Simulation summary

galena (PbS) (Fm-3m), H on S's site by DD-RSH-CAM + a hydrogenic model with r2SCAN's band mass (remark: spin-orbit coupling matters here, and is left out; this method missed its lab check) => (0/+) charge transition level above the VBM 0.59 eV, donor ionization energy (0/+) 0.00 eV
Ru(acac)2(CO)2* → Ru(CH3C(O)CHC(CH2)O)(acac)(CO)2* + H* on Ru(10-15)/CO (5.9 CO per nm²), 1.69 nm² cell, acac: acetylacetonate by optB88-vdW//rev-vdW-DF2 (remark: the same calculation in rev-vdW-DF2 missed its lab check on clean surfaces' barriers; any barrier to entering the layer is left out) => apparent activation barrier, referenced to the gas-phase reactant -2.10 eV
H/Si(100)-(2×1) at 1 ML coverage (one H on each dimerized Si), band of the Si-H stretch of SiH bonded to three Si (4 modes per cell) at the reacting site after the step Si-H* + Ru(EtCp)(dmpd) → Si-Ru(EtCp)* + Hdmpd (dmpd = 2,4-dimethylpentadienyl), 1.2 nm² surface cell by r2SCAN+rVV10 (remark: the product may have lower forms) => harmonic wave number of the lowest-energy mode in the band 2128 cm-1, position of the band's highest-lying mode in the harmonic approximation 2138 cm-1, harmonic IR band position for out-of-plane polarization 2138 cm-1, harmonic wavenumber ν̃ probed by an in-plane electric field 2129 cm-1
2H-MoS2, substitutional tungsten on the molybdenum site neighboring substitutional nitrogen on the sulfur site, 2H polytype, at the measured lattice, charge -1, Cs symmetry, local vibrational mode: the 2nd highest of 4 by DFT (PBEsol) => harmonic frequency ω 560 cm-1